Simulation summary

## SrCuP (space group P6_3/mmc), lattice fixed to that of CaCuP
DFT-PBEsol results
average nearest-neighbor distance: 2.537 Å
mean bond length between the Sr site and its 12 nearest neighbours: 3.014 Å

## L12 Au3Ag (space group Pm-3m)
DFT (r2SCAN) results
remark: doubtful
density of states N(E) averaged over approximately EF ± 0.2 eV: 0.316 states/eV per atom